When an O atom (bonded to 1 In, 2 Ga and 1 Zn; to 1 In and 2 Ga without the defect; 2.80 Å from the defect) at an O vacancy holding one H (charge +1; as H on metal; the missing O was bonded to 2 Ga and 2 Zn; nearest metals Zn at 1.6 Å, Zn at 2.2 Å, Ga at 2.3 Å, Ga at 2.6 Å and Ga at 3.5 Å) in amorphous InGaZnO₄ generated with a cooling rate of 3 K/ps is calculated with HSE06 on r2SCAN geometries (remark: such values missed their lab check; a learned potential made the glass), the C_Q(¹⁷O) is 5.52 MHz.